We ran rev-vdW-DF2 on RuNb5Ge2 (P-4m2) (remark: doubtful: it includes the strain energy of another functional's geometry) and found that its formation energy is -0.31 eV atom⁻¹. When Ba2Ca4SeTe5 (C2/m) is calculated with HSE, the formation energy is -1.91 eV atom⁻¹.